Sn2Si7C (R3m), +1.5% biaxial strain in the (0001) plane by HSE06 → cell volume per atom 21 Å3/atom
NbPt (Pmma) by OFR2 → cell volume per atom 16 Å3/atom
CaSb (#194) by PBEsol → cell volume per atom 32 Å3/atom
HgBr3 (#5) by WC (remark: doubtful: it relaxed to a cell whose proportions differ from the given one's by over 8%) → cell volume per atom 34 Å3/atom